* jeppeite (K2Ti6O13) in C2/m, on the r2SCAN structure: DD-r2SCANH calculated bandgap energy 5.17 eV [experiment: band gap 3.5 eV (powder)]
* O2Th in Fm-3m: BLYP lattice parameter a 5.681 Å [experiment: a = 5.6 Å]
* paraelectric CsH2O4P: DFT-r2SCAN isotropic shear modulus 10.6 GPa, Young's modulus of a randomly oriented polycrystal 27.8 GPa, isotropic Poisson's ratio 0.307, elastic constant C11 82.9 GPa, elastic constant C12 12.7 GPa, elastic constant C13 10.1 GPa
* CuMnO2 in C2/m: revTPSS calculated direct gap Eg^dir 0.80 eV